Simulation summary

Calculations on wurtzite InN with HSE yield a computed electronic band gap of 0.85 eV. In experiments on it, the band gap is 0.7 eV (approximate).
Calculations on In2GaSbAs2 (P3m1) with GGA-PBE yield a computed electronic band gap of 0.00 eV.
With GGA-PBEsol, we obtain for a (010)-oriented CoFe surface (Cmme) (d_slab = 7.9 Å) a computed electronic band gap of 0.00 eV. As measured, bulk CoFe (phase not stated) has a band gap of 0 eV (metallic, no gap).
Calculations on the (001) surface of Mg2ZnO3 (Immm) (9.1 Å film) with HSE yield a computed electronic band gap of 2.76 eV.
With GGA-PBE, we obtain for Fe4Pt4NiPd3 (P1) a computed electronic band gap of 0.00 eV.
With DFT-LDA, we obtain for the (001) surface of α-Bi2Pd (C2/m) (11.2 Å film) a computed electronic band gap of 0.00 eV. In the lab, bulk Bi2Pd (α, C2/m) shows a band gap of 0 eV (a metal, no gap).
With GW (G0W0 from PBE), we obtain for ZrSn3O8 (I-42m) a computed electronic band gap of 2.64 eV.
With PBE0, we obtain for a (100)-oriented ordered Sr0.5Ca0.5TiO3 surface (I-42m) (d_slab = 10.9 Å) a computed electronic band gap of 4.85 eV.